DFT results

compound	symmetry	method	result
TaLa3O7	P-1	r2SCAN	r.m.s. amplitude of vibration of lanthanum parallel to the a axis at 298 K 0.069 Å; r.m.s. amplitude of vibration of lanthanum parallel to the b axis at 298 K 0.073 Å; rms thermal displacement of La atoms parallel to c at 298 K 0.067 Å; r.m.s. amplitude of vibration of tantalum parallel to the a axis at 298 K 0.057 Å; r.m.s. amplitude of vibration of tantalum parallel to the b axis at 298 K 0.063 Å; rms thermal displacement of Ta atoms parallel to c at 298 K 0.066 Å
Tl2O	R-3m	r2SCAN+rVV10	rms thermal displacement of Tl atoms parallel to c at 298 K 0.136 Å; rms displacement of Tl perpendicular to c at 298 K 0.125 Å; rms thermal displacement of O atoms parallel to c at 298 K 0.167 Å; rms displacement of O perpendicular to c at 298 K 0.135 Å
MgAl(HPO4)(PO4)·2H2O	P21	r2SCAN	r.m.s. amplitude of vibration of magnesium parallel to the a axis at 298 K 0.090 Å; r.m.s. amplitude of vibration of magnesium parallel to the b axis at 298 K 0.088 Å; rms thermal displacement of Mg atoms parallel to c at 298 K 0.087 Å; r.m.s. amplitude of vibration of aluminum parallel to the a axis at 298 K 0.082 Å; r.m.s. amplitude of vibration of aluminum parallel to the b axis at 298 K 0.083 Å; rms thermal displacement of Al atoms parallel to c at 298 K 0.080 Å
K4Ru2OCl10	I4/mmm	r2SCAN+rVV10	rms thermal displacement of Cl atoms parallel to c at 298 K 0.148 Å; rms displacement of Cl perpendicular to c at 298 K 0.146 Å
CoP2	P21/c	r2SCAN	r.m.s. amplitude of vibration of cobalt parallel to the a axis at 298 K 0.051 Å; r.m.s. amplitude of vibration of cobalt parallel to the b axis at 298 K 0.049 Å; rms thermal displacement of Co atoms parallel to c at 298 K 0.050 Å; r.m.s. amplitude of vibration of phosphorus parallel to the a axis at 298 K 0.059 Å; r.m.s. amplitude of vibration of phosphorus parallel to the b axis at 298 K 0.056 Å; rms thermal displacement of P atoms parallel to c at 298 K 0.058 Å
β-LaB5O9	-	r2SCAN	r.m.s. amplitude of vibration of lanthanum parallel to the a axis at 298 K 0.069 Å; r.m.s. amplitude of vibration of lanthanum parallel to the b axis at 298 K 0.074 Å; rms thermal displacement of La atoms parallel to c at 298 K 0.070 Å; r.m.s. amplitude of vibration of boron parallel to the a axis at 298 K 0.071 Å; r.m.s. amplitude of vibration of boron parallel to the b axis at 298 K 0.075 Å; rms thermal displacement of B atoms parallel to c at 298 K 0.072 Å
FeO	C2/c	r2SCAN+U	r.m.s. amplitude of vibration of iron parallel to the a axis at 298 K 0.075 Å; r.m.s. amplitude of vibration of iron parallel to the b axis at 298 K 0.072 Å; rms thermal displacement of Fe atoms parallel to c at 298 K 0.078 Å; r.m.s. amplitude of vibration of oxygen parallel to the a axis at 298 K 0.082 Å; r.m.s. amplitude of vibration of oxygen parallel to the b axis at 298 K 0.077 Å; rms thermal displacement of O atoms parallel to c at 298 K 0.082 Å
K3Rh(C2O4)2Cl2·4H2O	C2/m	r2SCAN	r.m.s. amplitude of vibration of hydrogen parallel to the a axis at 298 K 0.211 Å; r.m.s. amplitude of vibration of hydrogen parallel to the b axis at 298 K 0.265 Å; rms thermal displacement of H atoms parallel to c at 298 K 0.231 Å; r.m.s. amplitude of vibration of carbon parallel to the a axis at 298 K 0.139 Å; r.m.s. amplitude of vibration of carbon parallel to the b axis at 298 K 0.133 Å; rms thermal displacement of C atoms parallel to c at 298 K 0.137 Å
AgCuAl2Te4	I-4	r2SCAN+rVV10	rms thermal displacement of Ag atoms parallel to c at 298 K 0.151 Å; rms displacement of Ag perpendicular to c at 298 K 0.152 Å; rms thermal displacement of Cu atoms parallel to c at 298 K 0.140 Å; rms displacement of Cu perpendicular to c at 298 K 0.139 Å; rms thermal displacement of Al atoms parallel to c at 298 K 0.109 Å; rms displacement of Al perpendicular to c at 298 K 0.113 Å
TaCaAsO6	P-31c	r2SCAN	rms thermal displacement of O atoms parallel to c at 298 K 0.087 Å; rms displacement of O perpendicular to c at 298 K 0.081 Å
C14H12Co3N2O12	P-1	r2SCAN+rVV10	r.m.s. amplitude of vibration of nitrogen parallel to the a axis at 298 K 0.104 Å; r.m.s. amplitude of vibration of nitrogen parallel to the b axis at 298 K 0.121 Å; rms thermal displacement of N atoms parallel to c at 298 K 0.085 Å; r.m.s. amplitude of vibration of hydrogen parallel to the a axis at 298 K 0.153 Å; r.m.s. amplitude of vibration of hydrogen parallel to the b axis at 298 K 0.195 Å; rms thermal displacement of H atoms parallel to c at 298 K 0.165 Å
AgCaF3	Pnma	r2SCAN	r.m.s. amplitude of vibration of silver parallel to the a axis at 298 K 0.130 Å; r.m.s. amplitude of vibration of silver parallel to the b axis at 298 K 0.164 Å; rms thermal displacement of Ag atoms parallel to c at 298 K 0.143 Å; r.m.s. amplitude of vibration of calcium parallel to the a axis at 298 K 0.102 Å; r.m.s. amplitude of vibration of calcium parallel to the b axis at 298 K 0.107 Å; rms thermal displacement of Ca atoms parallel to c at 298 K 0.110 Å
defect chalcopyrite Ga2MnS4	-	r2SCAN	rms thermal displacement of Mn atoms parallel to c at 298 K 0.124 Å; rms displacement of Mn perpendicular to c at 298 K 0.106 Å; rms thermal displacement of Ga atoms parallel to c at 298 K 0.098 Å; rms displacement of Ga perpendicular to c at 298 K 0.102 Å; rms thermal displacement of S atoms parallel to c at 298 K 0.106 Å; rms displacement of S perpendicular to c at 298 K 0.103 Å
PdNi3Ti2HfAs4	Pm	r2SCAN	r.m.s. amplitude of vibration of nickel parallel to the a axis at 298 K 0.084 Å; r.m.s. amplitude of vibration of nickel parallel to the b axis at 298 K 0.075 Å; rms thermal displacement of Ni atoms parallel to c at 298 K 0.075 Å; r.m.s. amplitude of vibration of palladium parallel to the a axis at 298 K 0.074 Å; r.m.s. amplitude of vibration of palladium parallel to the b axis at 298 K 0.087 Å; rms thermal displacement of Pd atoms parallel to c at 298 K 0.074 Å
SrHf4(PO4)6	R-3	r2SCAN	rms thermal displacement of Sr atoms parallel to c at 298 K 0.069 Å; rms displacement of Sr perpendicular to c at 298 K 0.208 Å; rms thermal displacement of Hf atoms parallel to c at 298 K 0.062 Å; rms displacement of Hf perpendicular to c at 298 K 0.070 Å; rms thermal displacement of P atoms parallel to c at 298 K 0.076 Å; rms displacement of P perpendicular to c at 298 K 0.072 Å
Mn(H2PO4)2·2H2O	P21/c	r2SCAN+U+rVV10	r.m.s. amplitude of vibration of phosphorus parallel to the a axis at 298 K 0.104 Å; r.m.s. amplitude of vibration of phosphorus parallel to the b axis at 298 K 0.095 Å; rms thermal displacement of P atoms parallel to c at 298 K 0.085 Å; r.m.s. amplitude of vibration of oxygen parallel to the a axis at 298 K 0.129 Å; r.m.s. amplitude of vibration of oxygen parallel to the b axis at 298 K 0.129 Å; rms thermal displacement of O atoms parallel to c at 298 K 0.117 Å
Sn4AuK3	Pmmn	r2SCAN	r.m.s. amplitude of vibration of tin parallel to the a axis at 298 K 0.175 Å; r.m.s. amplitude of vibration of tin parallel to the b axis at 298 K 0.165 Å; rms thermal displacement of Sn atoms parallel to c at 298 K 0.129 Å
KLaSiC4N8	P21212	r2SCAN	r.m.s. amplitude of vibration of silicon parallel to the a axis at 298 K 0.109 Å; r.m.s. amplitude of vibration of silicon parallel to the b axis at 298 K 0.085 Å; rms thermal displacement of Si atoms parallel to c at 298 K 0.086 Å; r.m.s. amplitude of vibration of carbon parallel to the a axis at 298 K 0.125 Å; r.m.s. amplitude of vibration of carbon parallel to the b axis at 298 K 0.110 Å; rms thermal displacement of C atoms parallel to c at 298 K 0.114 Å
Ba3NF3	P21/m	r2SCAN	r.m.s. amplitude of vibration of barium parallel to the a axis at 298 K 0.101 Å; r.m.s. amplitude of vibration of barium parallel to the b axis at 298 K 0.104 Å; rms thermal displacement of Ba atoms parallel to c at 298 K 0.114 Å; r.m.s. amplitude of vibration of nitrogen parallel to the a axis at 298 K 0.118 Å; r.m.s. amplitude of vibration of nitrogen parallel to the b axis at 298 K 0.110 Å; rms thermal displacement of N atoms parallel to c at 298 K 0.153 Å
TaGaO4	Pnc2	r2SCAN	r.m.s. amplitude of vibration of gallium parallel to the a axis at 298 K 0.058 Å; r.m.s. amplitude of vibration of gallium parallel to the b axis at 298 K 0.068 Å; rms thermal displacement of Ga atoms parallel to c at 298 K 0.072 Å; r.m.s. amplitude of vibration of tantalum parallel to the a axis at 298 K 0.056 Å; r.m.s. amplitude of vibration of tantalum parallel to the b axis at 298 K 0.054 Å; rms thermal displacement of Ta atoms parallel to c at 298 K 0.057 Å
AuSb2Xe2F12	P-1	r2SCAN+rVV10	r.m.s. amplitude of vibration of gold parallel to the a axis at 298 K 0.159 Å; r.m.s. amplitude of vibration of gold parallel to the b axis at 298 K 0.152 Å; rms thermal displacement of Au atoms parallel to c at 298 K 0.136 Å; r.m.s. amplitude of vibration of antimony parallel to the a axis at 298 K 0.148 Å; r.m.s. amplitude of vibration of antimony parallel to the b axis at 298 K 0.152 Å; rms thermal displacement of Sb atoms parallel to c at 298 K 0.143 Å
SrZnSe2O8	R-3	r2SCAN	rms thermal displacement of Sr atoms parallel to c at 298 K 0.140 Å; rms displacement of Sr perpendicular to c at 298 K 0.122 Å; rms thermal displacement of Zn atoms parallel to c at 298 K 0.101 Å; rms displacement of Zn perpendicular to c at 298 K 0.093 Å; rms thermal displacement of Se atoms parallel to c at 298 K 0.091 Å; rms displacement of Se perpendicular to c at 298 K 0.081 Å
GaBa2SbS5	Pnma	r2SCAN+rVV10	r.m.s. amplitude of vibration of antimony parallel to the a axis at 298 K 0.107 Å; r.m.s. amplitude of vibration of antimony parallel to the b axis at 298 K 0.111 Å; rms thermal displacement of Sb atoms parallel to c at 298 K 0.110 Å; r.m.s. amplitude of vibration of sulfur parallel to the a axis at 298 K 0.112 Å; r.m.s. amplitude of vibration of sulfur parallel to the b axis at 298 K 0.112 Å; rms thermal displacement of S atoms parallel to c at 298 K 0.113 Å
ZrLi2TeO6	R3	r2SCAN	rms thermal displacement of Li atoms parallel to c at 298 K 0.154 Å; rms displacement of Li perpendicular to c at 298 K 0.103 Å; rms thermal displacement of Zr atoms parallel to c at 298 K 0.058 Å; rms displacement of Zr perpendicular to c at 298 K 0.059 Å; rms thermal displacement of Te atoms parallel to c at 298 K 0.049 Å; rms displacement of Te perpendicular to c at 298 K 0.050 Å
beta-Ti2Se	-	r2SCAN	r.m.s. amplitude of vibration of titanium parallel to the a axis at 298 K 0.070 Å; r.m.s. amplitude of vibration of titanium parallel to the b axis at 298 K 0.071 Å; rms thermal displacement of Ti atoms parallel to c at 298 K 0.068 Å; r.m.s. amplitude of vibration of selenium parallel to the a axis at 298 K 0.066 Å; r.m.s. amplitude of vibration of selenium parallel to the b axis at 298 K 0.063 Å; rms thermal displacement of Se atoms parallel to c at 298 K 0.067 Å
Os2La3O10	C2/m	r2SCAN	r.m.s. amplitude of vibration of lanthanum parallel to the a axis at 298 K 0.081 Å; r.m.s. amplitude of vibration of lanthanum parallel to the b axis at 298 K 0.070 Å; rms thermal displacement of La atoms parallel to c at 298 K 0.081 Å; r.m.s. amplitude of vibration of osmium parallel to the a axis at 298 K 0.058 Å; r.m.s. amplitude of vibration of osmium parallel to the b axis at 298 K 0.056 Å; rms thermal displacement of Os atoms parallel to c at 298 K 0.063 Å
Rb2ThF6	P-62m	r2SCAN	rms thermal displacement of Rb atoms parallel to c at 298 K 0.141 Å; rms displacement of Rb perpendicular to c at 298 K 0.114 Å; rms thermal displacement of Th atoms parallel to c at 298 K 0.072 Å; rms displacement of Th perpendicular to c at 298 K 0.090 Å; rms thermal displacement of F atoms parallel to c at 298 K 0.116 Å; rms displacement of F perpendicular to c at 298 K 0.122 Å
NbNi2BO6	Pnma	r2SCAN+U	r.m.s. amplitude of vibration of nickel parallel to the a axis at 298 K 0.063 Å; r.m.s. amplitude of vibration of nickel parallel to the b axis at 298 K 0.062 Å; rms thermal displacement of Ni atoms parallel to c at 298 K 0.066 Å; r.m.s. amplitude of vibration of niobium parallel to the a axis at 298 K 0.053 Å; r.m.s. amplitude of vibration of niobium parallel to the b axis at 298 K 0.060 Å; rms thermal displacement of Nb atoms parallel to c at 298 K 0.054 Å
K3O3N	I4cm	r2SCAN	rms thermal displacement of K atoms parallel to c at 298 K 0.167 Å; rms displacement of K perpendicular to c at 298 K 0.161 Å; rms thermal displacement of N atoms parallel to c at 298 K 0.156 Å; rms displacement of N perpendicular to c at 298 K 0.195 Å; rms thermal displacement of O atoms parallel to c at 298 K 0.192 Å; rms displacement of O perpendicular to c at 298 K 0.164 Å
RuGaSbO6	P42nm	r2SCAN	rms thermal displacement of Ga atoms parallel to c at 298 K 0.052 Å; rms displacement of Ga perpendicular to c at 298 K 0.061 Å; rms thermal displacement of Ru atoms parallel to c at 298 K 0.044 Å; rms displacement of Ru perpendicular to c at 298 K 0.048 Å; rms thermal displacement of Sb atoms parallel to c at 298 K 0.045 Å; rms displacement of Sb perpendicular to c at 298 K 0.050 Å
PtRb2C2	P-3m1	r2SCAN	rms thermal displacement of Rb atoms parallel to c at 298 K 0.194 Å; rms displacement of Rb perpendicular to c at 298 K 0.152 Å; rms thermal displacement of Pt atoms parallel to c at 298 K 0.086 Å; rms displacement of Pt perpendicular to c at 298 K 0.138 Å; rms thermal displacement of C atoms parallel to c at 298 K 0.089 Å; rms displacement of C perpendicular to c at 298 K 0.144 Å
RuY2O6	P21/c	r2SCAN	r.m.s. amplitude of vibration of yttrium parallel to the a axis at 298 K 0.083 Å; r.m.s. amplitude of vibration of yttrium parallel to the b axis at 298 K 0.072 Å; rms thermal displacement of Y atoms parallel to c at 298 K 0.085 Å; r.m.s. amplitude of vibration of ruthenium parallel to the a axis at 298 K 0.069 Å; r.m.s. amplitude of vibration of ruthenium parallel to the b axis at 298 K 0.072 Å; rms thermal displacement of Ru atoms parallel to c at 298 K 0.072 Å